Calculated properties

1. gas-phase reaction Nb(NtBu)(OiPr)3 → Nb(NtBu)(OiPr)2 + OiPr: a collision-limit estimate on ωB97M-V//PBE0-D3(BJ) (remark: not checked against measurements) log10 k∞ (s⁻¹), upper bound, 200 °C -28.1, log10 k∞ (s⁻¹), upper bound, 300 °C -19.4, log10 k∞ (s⁻¹), upper bound, 400 °C -13.3
2. gas-phase reaction SnCl3(OPh) → SnCl3 + OPh: r²SCAN-D4//PBE0-D3(BJ) (remark: not checked against measurements) bond-breaking enthalpy at 298 K 206.6 kJ/mol
3. Ru(0001) surface with a 1/4 ML p(2×2) oxygen adlayer in hcp hollow sites, N atom (bonded to 2 N, and to 2 Ru of the surface) of intact adsorbed benzotriazole, adsorbate coverage of 0.99 per nm²: r²SCAN+rVV10 shortest N–N bond length 1.35 Å, longest N–N bond length 1.37 Å, shortest N(adsorbate)–Ru(surface) bond length 2.18 Å, longest adsorbate–surface N–Ru bond 2.19 Å, height h above the top non-H atom of the adsorbate-free slab 0.6 Å
4. O-vacancy defect in an a-In-Ga-O film composition of In:Ga = 3:1 (atomic), number of atoms: 180, sample index: 5, Fermi level: CBM, reference: ½O2: HISS (remark: a learned potential made the glass; not checked against measurements; corrected for the glass's own relaxation) ΔEf(min) + ΔEm(long-range) for charge state +2 3.68 eV